{"compound": "zinc-blende GaAs", "space_group": "F-43m", "system": "Hf on Ga's site, neutral, 1 unpaired electron, 1e20 defects/cm³", "method": "r2SCAN + T-matrix and Boltzmann transport", "remark": "this method missed its lab check; leaves out scattering by the defect's spin or reorientation; the force constants are rough; sensitive to a small gap between the defect's levels", "phononic thermal conductivity kph at 200 K [W m-1 K-1]": 29.0, "phononic thermal conductivity kph at 400 K [W m-1 K-1]": 17.1, "phononic thermal conductivity kph at 600 K [W m-1 K-1]": 12.2}
{"compound": "ZnInGaO4", "space_group": "R3m", "system": "Pt on Ga's site, ordered model, charge -1, Pt relaxed off the site, no free-carrier scattering, 1e20 defects/cm³, averaged over directions", "method": "PBEsol (partly with r2SCAN force constants) + T-matrix and Boltzmann transport", "remark": "the same calculation in r2SCAN missed its lab check on dopants that give free carriers; the defect's scattering is probably a little low; the real, disordered material conducts heat much less well", "phononic thermal conductivity kph at 200 K [W m-1 K-1]": 24.5, "phononic thermal conductivity kph at 400 K [W m-1 K-1]": 12.1, "phononic thermal conductivity kph at 600 K [W m-1 K-1]": 8.22}